Computed values

Formula  Symmetry  System  Method  Result
Y(BH4)3  Fm-3c  -  DFT-r2SCAN  ε(0) 5
AgRhSnS₄ (silver rhodium tin sulfide)  Imma  temp. 300 K  DFT-r2SCAN  phonon thermal conductivity in the a direction inside one 100 nm grain 2.8 W/(m K); b-axis κph within one 100 nm crystallite 2.7 W/(m K); lattice contribution to the thermal conductivity along c within one grain of size 100 nm 2.2 W/(m K)